Cu on the Al sublattice at the metastable structure of the Σ5 (310)[001] symmetric tilt boundary in θ-CuAl₂ (substituting on the most open Al site, one antisite atom per 0.91 nm²) was studied in DFT-r2SCAN (remark: not checked against measurements), where its segregation energy E_seg (zero: solute substituting in bulk CuAl₂, negative: bound) equals -0.02 eV.

Within DFT-r2SCAN, Si substituting for Cu at the coincidence interface of Al-terminated θ-CuAl2(001) with O-terminated α-quartz SiO2(0001) (on the most open Cu position, 1 solute per 1.08 nm², 3:5 surface-cell ratio, 15° in-plane rotation, SiO₂ under 3.5% and -0.4% strain) (remark: not checked against measurements; an idealized interface, with no sites tried inside the SiO2; the partner has distorted) is found to have a segregation energy E_seg (zero: solute substituting in bulk CuAl₂, negative: bound) of -0.07 eV.

S substituting for Al at the metastable form of the coincidence interface of Al-terminated θ-CuAl2(001) with N-terminated WC-type TaN(0001) (1.08 nm² of interface per solute atom, surface cell ratio 3:15, relative rotation 15°, residual TaN strain 0.1% / -3.7%) was studied in DFT-r2SCAN (remark: not checked against measurements; an idealized interface, with no sites tried inside the TaN; the clean interface may be only metastable; a lower structure may exist), where its E_seg,min (from a substitutional site in bulk CuAl₂, negative if bound) equals -1.00 eV.

Cl substituting for Cu at the coincidence interface of Al-terminated θ-CuAl2(001) with two sheets of graphene (substituting for Cu 0.9 Å from the interface plane, one solute atom per 1.08 nm², matched at 3:20 surface cells, rotated by 15°, graphene strained by 3.5% and -0.4%) was studied in r2SCAN+rVV10 (remark: not checked against measurements; an idealized interface, with no sites tried inside the graphene; the solute relaxes over 1 Å off that site), where its segregation energy E_seg (zero: solute substituting in bulk CuAl₂, negative: bound) equals -2.43 eV.

Within DFT-PBEsol, S substituting for Al at the coincidence interface of Al-terminated θ-CuAl2(001) with TiN(001) (one solute atom per 0.72 nm², matched at 1:4 surface cells, rotated by 0°, TiN strained by 0.3% and 0.3%) (remark: not checked against measurements; an idealized interface, with no sites tried inside the TiN; the solute relaxes over 1 Å off that site) is found to have an E_seg,min (from a substitutional site in bulk CuAl₂, negative if bound) of -0.15 eV.